DFT results

Q: What does HISS + transition-state theory with a kT/h prefactor give for a vacant O site near the boundary between HfO₂/SiO₂ and a Si₀.₅Ge₀.₅(001) layer constrained to the in-plane Si lattice constant (0.3 Å into the Si0.5Ge0.5 from interface 1, the upper (001) face of Si0.5Ge0.5 against SiO2, total charge 0, reaction: Si-Si + H2O → Si-OH + H-Si) (remark: one path at one site in one model; the molecule starts bonded to another atom; not checked against measurements)?
A: The lg(k_f/s⁻¹), ZPE-corrected, at 125 °C is -29.6 and the lg(k_f/s⁻¹), ZPE-corrected, at 400 °C is -12.0.

Q: What does HISS + transition-state theory with a kT/h prefactor give for threefold-coordinated Si atom bonded to two Si and one O, close to the Al₂O₃/Si(001) interface (0.6 Å into the Si from interface 1, the upper (001) face of Si against Al2O3, total charge 0, reaction: Si-H → bare Si + H on a nearby anion) (remark: one path at one site in one model; the same calculation in HSE06 missed its lab check)?
A: The lg(k_f/s⁻¹), ZPE-corrected, at 125 °C is -13.9 and the lg(k_f/s⁻¹), ZPE-corrected, at 400 °C is -2.7.

Task: estimate the LC-ωPBE + transition-state theory with a kT/h prefactor result for a near-interface Si dangling bond backed by three Si, SiO₂ on Si(001), model 3 (0.8 Å into the Si from interface 2, total charge 0, reaction: Si• + HF → Si-F + H) (remark: one path at one site in one model; the released atom ends up bonded, not free; not checked against measurements).
Answer: lg(k_f/s⁻¹), ZPE-corrected, at 125 °C -1.2 and lg(k_f/s⁻¹), ZPE-corrected, at 400 °C 4.8

Q: What does r²SCAN+rVV10 + transition-state theory with a kT/h prefactor give for model 2 of the a-HfO₂/a-SiO₂ interface with a nearby oxygen vacancy (5.3 Å into the amorphous SiO2 from interface 1, total charge 0, reaction: Si-Si + H2 → Si-H + H-Si) (remark: one path at one site in one model; not checked against measurements)?
A: The lg(k_f/s⁻¹), ZPE-corrected, at 125 °C is -10.4, the lg(k_f/s⁻¹), ZPE-corrected, at 400 °C is -0.7, the log10(k_rev/s⁻¹) with zero-point energy correction at 125 °C is -23.2 and the log10(k_rev/s⁻¹) with zero-point energy correction at 400 °C is -8.2.

Task: estimate the r²SCAN + transition-state theory with a kT/h prefactor result for a Ge dangling bond (backed by three Si) near the interface of SiO2 on relaxed Si0.75Ge0.25(001) (0.5 Å into the Si0.75Ge0.25 from interface 2, total charge 0, reaction: Ge-H → bare Ge + H in a nearby bond) (remark: one path at one site in one model; more than one step, with one saddle converged; the same calculation in HSE06 missed its lab check).
Answer: lg(k_f/s⁻¹), ZPE-corrected, at 125 °C -14.6 and lg(k_f/s⁻¹), ZPE-corrected, at 400 °C -3.2